Crystal	Symmetry	Functional	States at the Fermi level per eV per atom of its element (Ru 4d)	States at the Fermi level per eV per atom of its element (Pt 5d)	States at the Fermi level per eV per atom of its element (Sn 5s)	States at the Fermi level per eV per atom of its element (Sn 5p)
orthorhombic MgPtRuSn	Pmmm, no. 47	r²SCAN	0.72	0.11	0.037	0.21